Calculated properties

Within HSE06, a sheet of Ga2SeS in P3m1 (4 layers) is found to have an E_vac − E_CBM of 3.6 eV.

A 2D sheet of HfPt3Se4Te4 in P3m1, No. 156 (1-layer slab) was studied in r²SCAN+D3(BJ) (remark: doubtful), where its E_vac − E_CBM equals 5.0 eV.

The (100) surface of Pb6S5Se in C2/m (19.2 Å film) was studied in LAK, where its E_vac − E_CBM equals 3.7 eV.

Within LDA, a sheet of alpha-SnO in P4/nmm (1 layer) is found to have an E_vac − E_CBM of 2.8 eV. As measured, SnO (P4/nmm) has an electron affinity of 3.8 eV (printed film about 4 nm thick, UPS).

The (11-20) face of Al2O3 (alumina) in R-3, No. 148 (thickness t = 4.8 Å) was studied in PBE0@PBE, where its E_vac − E_CBM equals 2.7 eV. In experiments on Al2O3 (amorphous), the electron affinity is 3 eV.

The (11-20) surface of InGaNAs in P3m1 (7.5 Å film) was studied in PBEsol, where its E_vac − E_CBM equals 4.5 eV.

Within PBEsol, the (010) face of In2Ga2PAs3 in Cm, No. 8 (thickness t = 4.1 Å) is found to have an E_vac − E_CBM of 3.7 eV.

Within PBE, the (11-20) face of ScAuGe in P63mc, No. 186 (thickness t = 8.7 Å) is found to have an E_vac − E_CBM of 4.0 eV.

The (110) face of Ba2YNbO6 (BYNO) in Fm-3m, No. 225 (thickness t = 9.0 Å) was studied in r2SCAN, where its E_vac − E_CBM equals 2.8 eV.

A 2D sheet of r-boron nitride in R3m, No. 160 (2 layers thick) was studied in vdW-DF2 (remark: doubtful), where its E_vac − E_CBM equals 1.5 eV. In the lab, BN (cubic, F-43m) shows an electron affinity of -0.3 eV.

Within LDA, the (10-10) surface of SiC in P63/mmc (4.9 Å film) is found to have an E_vac − E_CBM of 5.9 eV. In experiments on SiC (4H, P63mc), the electron affinity is 3.1 eV.

Within PW91, the (100) face of Ge3Si2C in Imm2, No. 44 (thickness t = 3.6 Å) is found to have an E_vac − E_CBM of 4.1 eV.